First-principles data

CsRb$_{2}$Ca$_{2}$Br$_{7}$ (I4/mmm, #139)
functional: r2SCAN+rVV10
mean electron mass: 0.40 m_e

BaPr2PdO5 (P4/mbm)
functional: DFT-r2SCAN
field gradient Vzz (Ba): -6.08 ×10²¹ V/m²
field gradient's asymmetry (Ba): 0.00
quadrupole coupling size (Ba): 34.7 MHz
highest NQR line (Ba): 17.4 MHz

Y$_{4}$Pd$_{3}$Al$_{16}$ (P4/mmm, #123)
functional: DFT-r2SCAN
plasma frequency: 2.97 eV
rms Fermi velocity: 5.46 ×10⁵ m/s
resistivity times mean free path: 33.1 ×10⁻¹⁶ Ω m²
lowest plasma frequency: 1.85 eV
highest plasma frequency: 3.40 eV
resistivity times mean free path along best axis: 26.1 ×10⁻¹⁶ Ω m²

Y$_{2}$ZrPt$_{9}$ (P4/mmm, #123)
functional: DFT-r2SCAN
absorption of a small sphere in water (400 to 700 nm): 7.4 μm²/μm³
absorption of a small sphere in water (700 to 1350 nm): 3.1 μm²/μm³